Simulation summary

When Al(CH3CH(CH2)CH3)(dmap) adsorbed on Al-terminated NiAl(100) (dmap: 1-dimethylamino-2-propoxide) is calculated with rev-vdW-DF2, the shortest bond from adsorbate Al to surface Al is 2.66 Å, the shortest bond from adsorbate O to surface Al is 1.87 Å, the shortest bond from adsorbate N to surface Al is 2.21 Å, the Al-C bond length within the adsorbate is 2.00 Å, the longest C-C bond length within the adsorbate is 1.54 Å and the Al-O bond length within the adsorbate is 1.93 Å.
We ran harmonic transition-state theory on r2SCAN+rVV10//rev-vdW-DF2 on the reaction SiH4* + F* → SiH3* + HF* on Ru/Si-terminated CsCl-type RuSi(110) precovered with 12.3 F per nm² (0.97 nm² cell) (remark: the same calculation in rev-vdW-DF2 missed its lab check on clean surfaces' barriers; the surface itself rearranges; the layer rearranges into a lower form than its reference; an adsorbed state may be short-lived; only a state on top of the layer, and a chemisorbed one may have been missed; it may split as it lands; the layer has a lower arrangement that the search missed; may include a further rebuilding of the surface) and found that its log10 of the forward rate constant in s⁻¹ (200 °C, per site at unit coverages) is -0.3, its log10 of the forward rate constant in s⁻¹ (300 °C, per site at unit coverages) is 1.6 and its log10 of the forward rate constant in s⁻¹ (400 °C, per site at unit coverages) is 3.0.
When Sn (I4₁/amd) (white-tin-type structure, in shear on (010) along [100], other stresses relaxed) is calculated with DFT-r2SCAN, the true shear stress (at 15.8% shear strain) is 3.20 GPa, the true shear stress (at 16.2% shear strain) is 3.17 GPa, the true shear stress (at 16.6% shear strain) is 2.95 GPa and the true shear stress (at 17.5% shear strain) is 2.94 GPa.
When the aqueous cleavage of the Si-H bond of Si(SiH3)3-H (a cluster model of silicon) by OH⁻ (2 further explicit waters, etchant at 1 mol/L, associative path) is calculated with PBE0-D3(BJ)/SMD//B3LYP-D4 (remark: this method missed its lab check; in ωB97M-V/SMD it lies below a neighboring minimum, so is no barrier from that side), the Gibbs energy of the third transition state relative to the separated reactants (H transfer, 25 °C) is 43.2 kJ/mol.